* thermal Co ALD on Co(0001) (Co(acac)2 + CH3CH(CH3)OH), doses: 10 Pa for 2 s then 100 Pa for 10 s, with 5 s purges, acac: acetylacetonate: a mean-field microkinetic model on rev-vdW-DF2 (worse than guessing on published processes) (remark: this model missed its lab check; may miss an oxide, with no Hubbard U; the model has no sink for the precursor's carbon, so any that stays limits growth; saturation is unsure, as dense layers rebuild the surface; no growth of Co, with solid C favoured; that may be false, as this functional puts deposition too far uphill) net Co gain per ALD cycle at a substrate temperature of 100 °C 0.00 atoms/nm², net Co gain per ALD cycle at a substrate temperature of 200 °C 0.00 atoms/nm², net Co gain per ALD cycle at a substrate temperature of 300 °C 0.00 atoms/nm², net Co gain per ALD cycle at a substrate temperature of 400 °C 0.00 atoms/nm²
* thermal-mode ALD of CoSi2, step 1 Co(CH2CHCH2)(CO)3, step 2 SiH4, step 3 H2, on the CoSi2(110) growth surface with both Co and Si in the terminating layer, doses: 10 Pa for 2 s then 100 Pa for 10 s then 100 Pa for 10 s, with 5 s purges: a mean-field microkinetic model on r2SCAN+rVV10//rev-vdW-DF2 (worse than guessing on published processes) (remark: this model missed its lab check; the model has no sink for the precursor's carbon, so any that stays limits growth; no growth of CoSi2, with solid SiC favoured; that may be false, as this functional puts deposition too far uphill) net Co gain per ALD cycle at a substrate temperature of 300 °C 0.014 atoms/nm², net Si gain per ALD cycle at a substrate temperature of 300 °C 0.028 atoms/nm²